crystal & space group & system & functional & remark & net spin moment [μB/atom] \\
\hline
VSe5 & Cmcm, #63 & spins ferromagnetic & vdW-DF-cx & - & 0.16 \\
CrGeO3 & Pmma, #51 & spins alternating (100) planes & rVV10 & - & 0.00 \\
Na2LiFeH6 & P-3m1 & spins up-up-down & DFT-HSE06 & - & 0.03 \\
Fe2PdB2 & P4/mbm & - & PBEsol+SOC & - & 0.72 \\
C10H24N2NiO6 & C2 & at 1 GPa & DFT-HSE06 & - & 0.05 \\
MnFe2Ni & P4/mmm, #123 & +1.6% biaxial strain in the (001) plane, other dimensions held & vdW-DF-cx & doubtful & 0.75 \\
LiP2VS6 & P2/c, #13 & - & rev-vdW-DF2 & not the ground state & 0.18 \\
La2NiAlO6 & R-3 & spins alternating (0001) planes & DFT-r2SCAN & - & 0.00 \\